Simulation summary

Ba₂MgF₆(101̄0) slab in P3̄m1, film thickness 5.0 Å
functional: DFT-PBEsol
surface energy: 0.68 J/m2

Ru₂CuAl₆(100) slab in C2/m, film thickness 16.7 Å
functional: DFT-PBEsol
surface energy: 1.73 J/m2

Ca₃NiIn₃Ge₂ in P6̄2m
functional: DFT (LDA)
density of states within about 0.2 eV of the Fermi level: 0.295 states/eV per atom

Cs₂NbCl₄Br₂ in I4/mmm
functional: DFT-PBEsol
elastic constant C33: 17.17 GPa
elastic constant C44: 7.70 GPa
highest zone-centre vibration of the computed cell: 312.1 cm⁻¹
Poisson's ratio (Hill average): 0.271
longitudinal speed of sound in a polycrystal: 2.291 km/s
transverse speed of sound in a polycrystal: 1.284 km/s